| Compound | Space group | System | Functional | Remark | Result |
|---|---|---|---|---|---|
| gas-phase ion-pair formation e⁻ + CrCp(OH) → Cr(OH)⁺ + Cp⁻ + e⁻ | - | - | r²SCAN-D4//ωB97X-D3(BJ) | not checked against measurements | thermodynamic threshold energy at 0 K 9.26 eV |
| ordered AlSb0.5As0.5 | P-4m2 | Ta in an interstitial position, alloy with an ordered atomic arrangement | r²SCAN+rVV10 with HSE06 band edges | a lower state may be missing; such peaks were too low in GaN | luminescence band maximum for radiative capture of a hole by the defect with charge +1 0.63 eV |
| amorphous SiO2 with 4.1 F per nm² | - | ligand transfer F* + SiCl3(CH3) → Cl* + SiFCl2(CH3), which hands Cl to a top Si atom (originally bonded to 3 O and 1 F), 1.45 nm² cell | r²SCAN+rVV10 | one patch of a glass that a learned potential made; the surface is metastable, as it has a lower form | zero-point energy contribution to the activation energy from the adsorbed state -0.01 eV; zero-point correction to the apparent activation barrier, measured from the separated reactants 0.00 eV; ΔZPE of adsorption before reaction 0.01 eV; ΔZPE of reaction (separated reactants → separated products) -0.01 eV |
| EtOH adsorbed on bare diamond(100), with symmetric dimers (2×1) | - | not dissociated, surface concentration 0.99E14 cm-2 | rev-vdW-DF2//r²SCAN+rVV10 | the same calculation in r2SCAN+rVV10 missed its lab check; at best metastable, as a reacted form is lower in r2SCAN+rVV10 | E_ads (negative for stable adsorption) -0.39 eV |
| AsH3 adsorbed on bare bixbyite In2O3(111) | - | coverage 0.56 per nm², intact | r²SCAN+rVV10 | at best metastable, as a reacted form is lower in r2SCAN+rVV10 | shortest bond length between an As atom of the adsorbate and an In atom of the surface 2.97 Å; maximum adsorption-induced As–H bond length change -0.016 Å |
| fluorine at a Σ7 (321)[-111] symmetrical tilt grain boundary in face-centered cubic copper | - | substitutional at Cu site, 4.18 solute atoms/nm² | PBEsol + Landauer transport | the same calculation in r2SCAN missed its lab check on pure metals' clean boundaries; may not be converged | additional specific resistance due to the solute 0.442 fΩ m²; specific resistance (resistance × area) 0.597 fΩ m²; mean probability of electron backscattering at the interface 40.6 %; area-normalised Landauer conductance, G/A 0.6800 ×10¹⁵ S/m² |
| CH3CH2OH* → CH3CH2O* + H* on Pt(111) | - | - | harmonic transition-state theory on rev-vdW-DF2 | this method missed its lab check on barriers | log10 kf(200 °C) in s⁻¹ 5.1; log10 kf(300 °C) in s⁻¹ 6.4; log10 kf(400 °C) in s⁻¹ 7.3; log10 of the reverse rate coefficient in s⁻¹ per surface site at 300 °C, for unit coverages of the reacting species 9.8; log10 of the reactive uptake coefficient per gas-surface collision at T = 300 °C -4.4 |
| an extra Sc atom in hydrogenated amorphous silicon nitride (SiN:H) with 20% H | - | charge +1, mean over cells | DD-PBE0 on r²SCAN geometries | not checked against measurements; the glass is a bond-switching model; a lower path may be missing; the guest binds to a flaw of the glass in some cells | Em (10 Å, from lowest-energy site) 3.74 eV |